Calculated properties

crystal, space group, functional, remark, result
MgCdSe₂ (magnesium cadmium selenide), "Pna2₁, orthorhombic", r2SCAN+rVV10, no self-trapped carrier was found, self-trapping energy of the hole polaron 0.00 eV
Cu₂MgSiSe₃S, "Cm, monoclinic", r2SCAN, no self-trapped carrier was found, self-trapping energy of the hole polaron 0.00 eV
K₂SeO₃, "P3̄, trigonal", r2SCAN+rVV10, -, self-trapping energy of the hole polaron 0.784 eV; separation between the STH level and the top of the valence band 1.94 eV
LiSrSb (lithium strontium antimonide), "Pnma, orthorhombic", r2SCAN, no self-trapped carrier was found, self-trapping energy of the hole polaron 0.00 eV
β-NbON, -, r2SCAN+rVV10, no self-trapped carrier was found, self-trapping energy of the hole polaron 0.00 eV
olivine-type Tm₂ZnS₄, -, r2SCAN, no self-trapped carrier was found, self-trapping energy of the hole polaron 0.00 eV
Cd2GeSiN4, I-4, r2SCAN, no self-trapped carrier was found, self-trapping energy of the hole polaron 0.00 eV
Cu₂InBS₄, "I4̄, tetragonal", r2SCAN, no self-trapped carrier was found, self-trapping energy of the hole polaron 0.00 eV
C₂H₄O₂SeS, "Pc, monoclinic", r2SCAN+rVV10, no self-trapped carrier was found, self-trapping energy of the hole polaron 0.00 eV
BiO₂ (bismuth oxide), "C2/c, monoclinic", r2SCAN, -, self-trapping energy of the hole polaron 0.17 eV; separation between the STH level and the top of the valence band 0.73 eV
BaCuSeF, "P4/nmm, tetragonal", r2SCAN+rVV10, no self-trapped carrier was found, self-trapping energy of the hole polaron 0.00 eV
LiWSbO₆, "Pna2₁, orthorhombic", r2SCAN, -, self-trapping energy of the hole polaron 0.871 eV; separation between the STH level and the top of the valence band 2.18 eV
AgCuAl₂S₄ (silver copper aluminum sulfide), "I4̄, tetragonal", r2SCAN, no self-trapped carrier was found, self-trapping energy of the hole polaron 0.00 eV
Ga₄Al₂O₉ (gallium aluminum oxide), "C2/m, monoclinic", r2SCAN, -, self-trapping energy of the hole polaron 0.685 eV; separation between the STH level and the top of the valence band 1.97 eV
GeSi₇, "R3m, rhombohedral", r2SCAN, no self-trapped carrier was found, self-trapping energy of the hole polaron 0.00 eV
YS₂ (yttrium sulfide), "P2₁/c, monoclinic", r2SCAN, no self-trapped carrier was found, self-trapping energy of the hole polaron 0.00 eV